DFT results

We ran HSE06 on NbSi<sub>2</sub> (space group Cmcm, no. 63) (+1.2% biaxial strain in the (001) plane) and found that its D(E) averaged from about 0.2 eV below to about 0.2 eV above E<sub>F</sub> is 0.311 states/eV per atom, its E<sub>strain</sub> is 4.172 meV/atom and its average of the two in-plane principal stresses (tension taken as positive) is 3.435 GPa.

When Co<sub>2</sub>LaB<sub>2</sub> (space group I4/mmm, no. 139) (at 3 GPa) is calculated with SG4, the D(E) averaged from about 0.2 eV below to about 0.2 eV above E<sub>F</sub> is 0.424 states/eV per atom, the direction-averaged ω<sub>p</sub> is 4.009 eV, the bare in-plane plasma frequency ω<sub>p</sub>,ab is 3.592 eV, the free-carrier plasma energy in the c direction is 4.733 eV, the orientation-averaged ρλ product is 13.45 10⁻¹⁶ Ω m² and the in-plane ρ<sub>0</sub> × λ (⊥ c) is 16.23 10⁻¹⁶ Ω m².

When rhombohedral FeLaO<sub>3</sub> (space group R-3c, no. 167) is calculated with r²SCAN+SOC, the D(E) averaged from about 0.2 eV below to about 0.2 eV above E<sub>F</sub> is 0.196 states/eV per atom, the largest local spin magnetic moment μ<sub>spin</sub> is 4.112 μB and the maximum absolute m<sub>orb</sub> over all atomic sites is 0.017 μB. In experiments on FeLaO3 (Pnma), the ordered moment is 4.6 μB (for Fe).

We ran BEEF-vdW on Ti<sub>3</sub>PtTa<sub>2</sub> (space group R-3m, no. 166) and found that its D(E) averaged from about 0.2 eV below to about 0.2 eV above E<sub>F</sub> is 0.694 states/eV per atom.

When CuY<sub>2</sub>Mg (space group P4mm, no. 99) (on the lattice of MgY2Ag) is calculated with LDA+SOC, the D(E) averaged from about 0.2 eV below to about 0.2 eV above E<sub>F</sub> is 1.285 states/eV per atom and the largest local spin magnetic moment μ<sub>spin</sub> is 0.003 μB.

We ran optB86b-vdW+U on V<sub>2</sub>O<sub>3</sub> (space group Immm, no. 71) and found that its D(E) averaged from about 0.2 eV below to about 0.2 eV above E<sub>F</sub> is 0.462 states/eV per atom.

When InAsO<sub>2</sub> (space group R-3m, no. 166) is calculated with r²SCAN, the D(E) averaged from about 0.2 eV below to about 0.2 eV above E<sub>F</sub> is 0.138 states/eV per atom.

When MoP (space group P-6m2, no. 187) is calculated with LDA, the D(E) averaged from about 0.2 eV below to about 0.2 eV above E<sub>F</sub> is 0.381 states/eV per atom and the Fermi-surface average of v<sub>F</sub> is 6.347 10⁵ m/s.